Computed values

RbTlCl3 (space group No. 225); hybrid DFT (HSE06); computed minimum direct band gap 2.09 eV
ordered Cs0.5Na0.5AuS (space group No. 67); hybrid DFT (HSE06); computed minimum direct band gap 2.88 eV
BaMgZnSb2 (space group I-4m2); hybrid DFT (HSE06); computed minimum direct band gap 0.89 eV
Ag5Cl7 (space group No. 139); hybrid DFT (HSE06); computed minimum direct band gap 0.43 eV; calculated density 4.17 g/cm^3; formation energy ΔEcp relative to the most competing phases 60 meV/atom
KFe(CO3)2 (space group No. 148); DFT (r2SCAN); computed minimum direct band gap 1.89 eV
Yb2ScTaO6 (space group No. 225); hybrid DFT (HSE06); computed minimum direct band gap 2.38 eV
LiTiPdGa (space group No. 216); hybrid DFT (HSE06); computed minimum direct band gap 1.69 eV; calculated density 6.82 g/cm^3
Pb2Mg5Se7 (space group No. 166); hybrid DFT (HSE06); computed minimum direct band gap 1.82 eV